compound	symmetry	case	theory	remark	result
In<sub>2</sub>PBi	I-42d	point defect Sn<sub>Bi</sub>, 1 in 8	vdW-DF-C09	-	calculated E<sub>gap</sub> (HOMO-LUMO) 0.000 eV
ordered Sn<sub>0.5</sub>Ge<sub>0.5</sub>S<sub>0.25</sub>Se<sub>1.75</sub>	P1	-	LDA	-	calculated E<sub>gap</sub> (HOMO-LUMO) 0.051 eV
stannite CZTS	-	point defect Rh<sub>Zn</sub>, 1 in 4	B3LYP	doubtful: the result may owe much to the strain of another method's geometry	calculated E<sub>gap</sub> (HOMO-LUMO) 0.000 eV; net spin magnetisation per cell 0.999 Bohr magnetons; maximum atom-resolved spin moment 0.570 Bohr magnetons
Mg<sub>2</sub>VI<sub>6</sub>	P-31m	point defect v<sub>I</sub><sup>0</sup>, 27-atom cell	rVV10	-	calculated E<sub>gap</sub> (HOMO-LUMO) 0.344 eV
MgCd<sub>2</sub>SnO<sub>4</sub>	Amm2	point defect Cd<sub>Mg</sub><sup>0</sup>, 32-atom cell	GW (G₀W₀@r2SCAN)	-	calculated E<sub>gap</sub> (HOMO-LUMO) 1.332 eV
SnGe6Se3Te4	Cm	neutral Se vacancy (site 1 of 3), 42-atom cell	HSE	-	calculated E<sub>gap</sub> (HOMO-LUMO) 0.000 eV
InGaS<sub>3</sub>	P6<sub>1</sub>	point defect Nb<sub>In</sub>, 1 in 6	r²SCAN	-	calculated E<sub>gap</sub> (HOMO-LUMO) 0.690 eV
InCrGaF<sub>6</sub>	C2	point defect H<sub>i</sub><sup>0</sup>, 27-atom cell	GGA-PBEsol	-	calculated E<sub>gap</sub> (HOMO-LUMO) 0.184 eV
FrOsF<sub>6</sub>	R-3	point defect Li<sub>i</sub><sup>0</sup>, 24-atom cell	HSE	-	calculated E<sub>gap</sub> (HOMO-LUMO) 0.059 eV; net spin magnetisation per cell 8 Bohr magnetons; maximum atom-resolved spin moment 1.716 Bohr magnetons
Cd4HgSeTe4	Cm	V substituting for Cd (site 4 of 4), 1 in 12	PBE0-1/3	-	calculated E<sub>gap</sub> (HOMO-LUMO) 1.713 eV; net spin magnetisation per cell 3 Bohr magnetons; maximum atom-resolved spin moment 2.701 Bohr magnetons
In<sub>2</sub>AlBAs<sub>4</sub>	Amm2	-	HSEsol	-	calculated E<sub>gap</sub> (HOMO-LUMO) 0.198 eV
InAlAsSb	R3m	-	r²SCAN	-	calculated E<sub>gap</sub> (HOMO-LUMO) 0.121 eV
Ga7P3As2Sb2	Cm	neutral Ga vacancy (next to 4 Sb), 42-atom cell	HSE12s	-	calculated E<sub>gap</sub> (HOMO-LUMO) 0.000 eV
Ga<sub>2</sub>BiSbO<sub>8</sub>	Cmmm	point defect Ga<sub>Bi</sub><sup>0</sup>, 48-atom cell	HSE	-	calculated E<sub>gap</sub> (HOMO-LUMO) 1.433 eV; net spin magnetisation per cell 2 Bohr magnetons; maximum atom-resolved spin moment 0.811 Bohr magnetons
KNa<sub>2</sub>AsI<sub>6</sub>	R3	point defect Zn<sub>As</sub>, 1 in 4	LC-ωPBE	-	calculated E<sub>gap</sub> (HOMO-LUMO) 4.379 eV; net spin magnetisation per cell 1 Bohr magnetons; maximum atom-resolved spin moment 0.216 Bohr magnetons
HgTe	P3221	Bi substituting for Hg, 1 in 12	WC	-	calculated E<sub>gap</sub> (HOMO-LUMO) 0.000 eV
SiN2	Pa-3	Nb substituting for Si, 1 in 16	HSE	-	calculated E<sub>gap</sub> (HOMO-LUMO) 1.830 eV; net spin magnetisation per cell 1 Bohr magnetons; maximum atom-resolved spin moment 0.536 Bohr magnetons
laitakarite (Bi<sub>4</sub>Se<sub>3</sub>)	-	point defect Be<sub>Bi</sub> (3-fold site), 1 in 16	SCAN0	-	calculated E<sub>gap</sub> (HOMO-LUMO) 0.000 eV
HfPtGe	Pnma	-	vdW-DF3-opt1	-	calculated E<sub>gap</sub> (HOMO-LUMO) 0.000 eV
Ca5CoO6	C2/m	neutral H interstitial, 36-atom cell	GW (G₀W₀@r2SCAN)	-	calculated E<sub>gap</sub> (HOMO-LUMO) 2.122 eV
ordered Sn<sub>0.2</sub>Si<sub>0.3</sub>Ge<sub>0.5</sub>	Cm	point defect Sb<sub>Si</sub> (site 1 of 3), 1 in 9	optB88-vdW	-	calculated E<sub>gap</sub> (HOMO-LUMO) 0.000 eV
Cu2ZnGeTe4	I-4	P substituting for Cu (site 2 of 2), 25% P	HSE	-	calculated E<sub>gap</sub> (HOMO-LUMO) 0.000 eV
Sn<sub>3</sub>Ge<sub>4</sub>	Cm	point defect V<sub>Ge</sub><sup>0</sup> (site 2 of 8), 42-atom cell	r²SCAN	-	calculated E<sub>gap</sub> (HOMO-LUMO) 0.000 eV
Ta<sub>3</sub>Nb<sub>2</sub>V<sub>2</sub>N<sub>7</sub>	P3m1	point defect Bi<sub>Ta</sub> (site 3 of 3), 8.33% Bi	GGA-PBEsol	-	calculated E<sub>gap</sub> (HOMO-LUMO) 0.000 eV